Calculated properties

Calculations on Zn2Pb2MgS5 [#160] with HSE06 hybrid DFT yield a computed direct band gap of 1.927 eV and a directional harmonic mean hole mass ⟨1/m_h*⟩⁻¹ of 0.381 m0.
Calculations on Ca3AlO [Pm-3m] with GGA-PBEsol yield a formation enthalpy of -1.3 eV/atom.
With GGA-PBEsol, we obtain for Si5Se7 [#12] (remark: without LO-TO splitting) a top zone-centre optical mode of 370 1/cm.
With EV93, we obtain for SrCa5O6 [C2/m] (remark: doubtful) an electron band mass of 0.60 m0.
With r2SCAN meta-GGA, we obtain for Ca2O2Cl3 [C2/m] (remark: without LO-TO splitting) a top zone-centre optical mode of 1159 1/cm.
Calculations on SrCaZn [P4/nmm] with mBEEF yield an electronic DOS in a window of about ±0.2 eV centered on the Fermi energy of 1.000 states/eV per atom.
Calculations on BaSeS [Cmcm] with rev-vdW-DF2 yield a cell volume per atom of 30 Å3/atom.
With r2SCAN meta-GGA, we obtain for NiPd2Sc3 [#123] an electrical resistivity at 300 K of 11 micro-ohm cm.
Calculations on GaBP2 [#115] (uniaxial [001] strain of +0.5%) with GLLB-SC yield a computed direct band gap of 1.213 eV.
With PET-OMat-S (machine-learned potential), we obtain for CuMnNi2 [#15] (remark: not the ground state) an elastic Debye temperature θ_D of 401.6 K.
With MACE-MPA-0 (machine-learned potential), we obtain for IrScLiP [#216] (remark: without LO-TO splitting) a top zone-centre optical mode of 348 1/cm.
With r2SCAN meta-GGA, we obtain for CdLiFrTeSe [#20] a crystal density of 5.583 g/cm^3, a ⟨d_NN⟩ of 2.959 Å, a cell length a of 6.482 Å, a unit cell dimension b of 15.62 Å, a unit cell dimension c of 6.452 Å and an average nearest-neighbor distance at the 8-coordinate Cd site of 3.002 Å.
With GW (G0W0 from HSE06), we obtain for NaS [#160] (fixed NaSe cell) a computed energy band gap of 3.5 eV.
Calculations on In4NAs3 [P3m1] with vdW-DF yield a cell volume per atom of 28 Å3/atom.
With GGA-PBEsol, we obtain for ordered In0.75Ga0.25Sb [#38] a G_VRH of 21.55 GPa, a modulus of elasticity (Hill average) of 55.62 GPa, a ν_VRH of 0.290, an empirically predicted hardness H_V of 3.254 GPa, a polycrystalline longitudinal sound velocity of 3.593 km s⁻¹ and a polycrystalline shear wave velocity of 1.952 km s⁻¹.
Calculations on NaBC [#194] ((0001)-plane biaxial strain: -1.5%) with DFT-LDA (remark: without LO-TO splitting) yield a top zone-centre optical mode of 1162 1/cm.
With GGA-PBEsol, we obtain for Pb2TlKCl6 [#146] a directional harmonic mean hole mass ⟨1/m_h*⟩⁻¹ of 0.496 m0, a G_VRH of 5.59 GPa, a modulus of elasticity (Hill average) of 15.46 GPa, an elastic stiffness coefficient c11 of 34.14 GPa and an elastic stiffness coefficient c12 of 23.48 GPa.
Calculations on ordered Hg0.5Zn0.5SnP2 [#82] with HSE06 hybrid DFT yield a computed energy band gap of 1.1 eV.
With HSE06+D3(BJ), we obtain for BeS [#164] a computed direct band gap of 5.781 eV.
With SevenNet-l3i5+D3(BJ) (machine-learned potential), we obtain for Cd3SeSTe [#20] a G_VRH of 12.13 GPa, a modulus of elasticity (Hill average) of 33.62 GPa, an ω_max(Γ) of the simulation cell of 261.3 1/cm, a mixing energy relative to Cd3Se2Te and Cd3S2Te in the I-4m2 structure of -0.173 meV per atom, a ν_VRH of 0.386 and a polycrystalline longitudinal sound velocity of 3.462 km s⁻¹.
With HSE06 hybrid DFT, we obtain for NiIrV6 [#200] a bulk elastic modulus of 247 GPa.
Calculations on ordered Al0.5In0.25Ga0.25P0.25Sb0.75 [#38] with HSE06 hybrid DFT yield a mixing energy relative to In3GaPSb3 and Al3GaPSb3 in the Amm2 structure of 22.11 meV per atom.
Calculations on ordered Mg0.75Cd0.25O [#65] with GGA-PBEsol yield a cell volume per atom of 10 Å3/atom.
Calculations on AlFe [#74] (at 2 GPa) with r2SCAN meta-GGA yield a min. optical phonon freq. at Γ (imag. as negative) of 130.5 1/cm.
Calculations on ordered Si0.5Sn0.5 [#186] ((0001)-plane biaxial strain: +2%) with MS-PBEl yield an elastic strain energy of 9.945 meV per atom and a mean in-plane stress (negative in compression) of 2.732 GPa.
Calculations on Au6Nb2Ta [#166] (at 4 GPa) with OFR2 yield an electronic DOS in a window of about ±0.2 eV centered on the Fermi energy of 0.282 states/eV per atom.
Calculations on IrCu3Al2 [Cmmm] with HSE06 hybrid DFT yield a cell volume per atom of 13 Å3/atom.
With HSE06 hybrid DFT, we obtain for CoIr5 [#123] a cell volume per atom of 14 Å3/atom.
With PET-OMAD-S (machine-learned potential), we obtain for In2Cu3 [#12] (remark: doubtful: it relaxed to a cell whose proportions differ from the given one's by over 8%) a formation enthalpy of 0.1 eV/atom.
With WC, we obtain for AlAgGeSe2S2 [#5] a formation enthalpy of -0.5 eV/atom.
With r2SCAN meta-GGA, we obtain for ordered Cd0.25Hg0.25Zn0.5Te [#156] a formation enthalpy of -0.4 eV/atom.
With TM, we obtain for ZnInF6 [R-3] an electronic DOS in a window of about ±0.2 eV centered on the Fermi energy of 0.915 states/eV per atom.